Calculated properties

crystal, space group, system, theory, result
Hg₂Zr₃Te₈, R3̄m, -, r2SCAN+rVV10, ρ_calc 6.56 g/cm³; E_hull (compound itself excluded from the hull) 100 meV per atom; cohesive energy Ec 3.72 eV/atom; total DOS at the Fermi energy 0.10 per eV per atom
GdOCl, P-6m2, face: (0 0 1), "r2SCAN, with faces that PET-OMat relaxed and DFT didn't", "formation energy ΔEf of a 5 nm nanocrystal, based on slabs optimized with a machine-learning force field alone -3.098 eV/atom"
RbKLiP, P3̄m1, -, r2SCAN+rVV10, average volume per atom 28.8 Å^3/atom
Os₂BeSi₂, I4/mmm, -, DFT (r2SCAN), average volume per atom 12.2 Å^3/atom